## pair of neutral Mg and Tl atoms in vacuum, lowest state found, classical two-body scattering using the repulsive portion of V(R), COM collision energy
scalar-relativistic r2SCAN results
remark: not checked against measurements
diffusion cross-section Q⁽¹⁾ at E = 100 eV: 4.07 Å²
diffusion cross-section Q⁽¹⁾ at E = 300 eV: 2.48 Å²
diffusion cross-section Q⁽¹⁾ at E = 1000 eV: 1.26 Å²
diffusion cross-section Q⁽¹⁾ at E = 3000 eV: 0.630 Å²